DFT results

Calculations on a 2D form of MoS2 (isotropic in-plane strain of +2.4%) with DFT-PBEsol yield a directionally averaged hole effective mass (harmonic mean) of 2.170 m_0, a strain-induced change in total energy of 16.97 meV atom⁻¹ and an average in-plane stress (tensile positive) of 3.813 N/m.